Simulation summary

titanium zirconium oxide glass (Zr/(Ti+Zr) = 0.45) by r²SCAN with HSE06's shift (remark: a learned potential made the glass) -> calculated Tauc gap 4.24 eV, refractive index at 633 nm 2.309
AlHfOx glass (Al:Hf = 78:22) by r²SCAN+rVV10 (remark: a learned potential made the glass) -> density 4.892 g/cm³, Young's modulus 151 GPa, mean coordination of the cations 4.97, mean bond length 1.891 Å, formation energy -3.34 eV/atom
Y0.49Zr0.3Hf0.21Ox glass by r²SCAN+rVV10 (remark: a learned potential made the glass) -> density 6.151 g/cm³, Young's modulus 125 GPa, mean coordination of the cations 6.35, mean bond length 2.208 Å, formation energy -3.78 eV/atom
Ta0.5Ti0.37Nb0.13Ox glass by r²SCAN with HSE06's shift (remark: a learned potential made the glass) -> calculated Tauc gap 4.21 eV, refractive index at 633 nm 2.228
Ge–Sb–Te glass (18 at.% Ge, 11 at.% Sb and 71 at.% Te) by HSE06 hybrid DFT (remark: a learned potential made the glass) -> calculated gap without tail states 1.21 eV
Sb–Te–Se–S glass (13 at.% Sb, 37 at.% Te, 23 at.% Se and 27 at.% S) by r2SCAN meta-GGA (remark: a learned potential made the glass) -> static dielectric constant 23.0
Hf0.51Zr0.25Si0.12Ta0.12Ox glass by r2SCAN meta-GGA (remark: a learned potential made the glass) -> static dielectric constant 18.5
amorphous Hf50La39Si11 oxynitride with 26% N by r²SCAN with HSE06's shift (remark: a learned potential made the glass) -> calculated Tauc gap 4.02 eV, refractive index at 633 nm 2.182
In0.66Si0.18Ga0.16Ox glass by r2SCAN meta-GGA (remark: a learned potential made the glass) -> static dielectric constant 13.7
Si–Se glass (27 at.% Si and 73 at.% Se) by r²SCAN with HSE06's shift (remark: a learned potential made the glass) -> refractive index at 1550 nm 2.149
amorphous Fe52Co29Zr14Ta5 by r2SCAN meta-GGA (remark: a learned potential made the glass) -> density 8.409 g/cm³, mean coordination 12.5, mean bond length 2.669 Å, formation energy 0.0254 eV/atom
amorphous Zr79Ti21 oxide by r²SCAN with HSE06's shift (remark: a learned potential made the glass) -> calculated Tauc gap 4.34 eV, refractive index at 633 nm 2.254
Ti0.51Al0.27Nb0.22Ox glass by r²SCAN+rVV10 (remark: a learned potential made the glass) -> density 4.023 g/cm³, Young's modulus 122 GPa, mean coordination of the cations 5.41, mean bond length 1.921 Å, formation energy -3.16 eV/atom
La0.69Zr0.2Nb0.11Ox glass by r²SCAN with HSE06's shift (remark: a learned potential made the glass) -> calculated Tauc gap 4.73 eV, refractive index at 633 nm 2.114
Ge–Te–Se–S glass (30 at.% Ge, 26 at.% Te, 20 at.% Se and 24 at.% S) by r²SCAN+rVV10 (remark: a learned potential made the glass) -> density 4.216 g/cm³, Young's modulus 18.6 GPa, mean coordination 2.61, mean bond length 2.425 Å, formation energy -0.136 eV/atom
indium gallium zinc oxide glass (In0.44Ga0.28Zn0.28O1.36) by r²SCAN with HSE06's shift (remark: a learned potential made the glass) -> refractive index at 633 nm 2.056
gallium indium zinc oxide glass (Ga0.54In0.26Zn0.2O1.4) by r2SCAN meta-GGA (remark: a learned potential made the glass) -> static dielectric constant 13.1
Ti0.61Hf0.26Nb0.13Ox glass by r2SCAN meta-GGA (remark: a learned potential made the glass) -> static dielectric constant 23.8
Ge–Te glass (42 at.% Ge and 58 at.% Te) by r²SCAN with HSE06's shift (remark: a learned potential made the glass) -> refractive index at 1550 nm 4.822
Si0.74La0.26Ox glass by HSE06 hybrid DFT (remark: a learned potential made the glass) -> calculated gap with tail states 5.84 eV
silicon-carbon-nitrogen glass (77 at.% Si, 5 at.% C and 18 at.% N, ρ = 2.630 g/cm³) by r²SCAN+rVV10 (remark: a learned potential made the glass) -> Young's modulus 149 GPa, mean coordination 3.83, mean bond length 2.137 Å, formation energy -0.0842 eV/atom, pressure 1.4 GPa
HfYOx glass (Hf:Y = 89:11) by r2SCAN meta-GGA (remark: a learned potential made the glass) -> static dielectric constant 20.2
Si0.43Y0.37Al0.2Ox glass by r2SCAN meta-GGA (remark: a learned potential made the glass) -> calculated gap with tail states 4.59 eV
Si0.45Al0.3Y0.25Ox glass by a learned potential -> density 3.209 g/cm³, number density 74.65 atoms/nm³, mean coordination of the cations 4.728